Simulation summary

Mg2Pb3S3Se2 (11-20) (space group R3m, #160), 4.0 Å film
functional: HISS+SOC
CBM depth below vacuum: 3.02 eV

Ga3Al2N2Sb3 (space group Cm), (010) surface, 7.7 Å film
functional: LDA
CBM depth below vacuum: 4.03 eV

ordered AlP0.5Sb0.5 (110) (space group Pmc21, #26), 10.6 Å film
functional: LDA
CBM depth below vacuum: 4.06 eV

Pb2CdS3 (001) (space group Immm, #71), 6.1 Å film
functional: HSEsol
CBM depth below vacuum: 4.25 eV

InSe3 (space group P1, #1), free-standing 2D crystal, 2 layers
functional: rVV10
remark: doubtful
CBM depth below vacuum: 4.54 eV

CaYAgS3 (space group P21/m), (001) surface, 8.8 Å film
functional: r2SCAN+SOC
CBM depth below vacuum: 3.63 eV

BaCuSb (11-20) (space group P63/mmc, #194), 9.1 Å film
functional: HSE06
CBM depth below vacuum: 2.30 eV

SnPtS2Se2, Vac_Se^× (next to 1 Pt and 2 Sn) in a sheet, 36-atom cell
functional: GGA-PBEsol
remark: doubtful
CBM depth below vacuum: 4.54 eV

ordered Cd0.75Hg0.25Te (11-20) (space group P3m1, #156), 4.6 Å film
functional: HSE06
CBM depth below vacuum: 3.13 eV

AgPbAsS3 (space group P21/c), (001) surface, 10.9 Å film
functional: GGA-PBEsol
CBM depth below vacuum: 3.89 eV

AgCd2AlS4 (space group I-42m), (100) surface, 11.5 Å film
functional: HSE03
CBM depth below vacuum: 4.80 eV

AlTiSiN (10-10) (space group P63mc, #186), 4.9 Å film
functional: GGA-PBEsol
remark: doubtful: a label or description may not fit the structure that was computed
CBM depth below vacuum: 3.73 eV

NiO2, S substituting for O in a sheet, 1 in 24
functional: rev-vdW-DF2
remark: doubtful
CBM depth below vacuum: 6.70 eV

ordered AlP0.8Sb0.2 (010) (space group Cm, #8), 7.9 Å film
functional: vdW-DF-cx
CBM depth below vacuum: 4.38 eV

LuAgTe2 (100) (space group P-421m, #113), 6.9 Å film
functional: r2SCAN+SOC
CBM depth below vacuum: 3.88 eV

MgPdF6 (10-10) (space group R-3, #148), 4.3 Å film
functional: GGA-PBEsol
CBM depth below vacuum: 7.96 eV